Calculated properties

Crystal; Symmetry; Method; Computed band-gap energy [eV]
Be₂CdSe₄Zn; Amm2, orthorhombic; HSE06; 2.84
LiAgCaPbBr6; R3; DD-r2SCANH; 5.45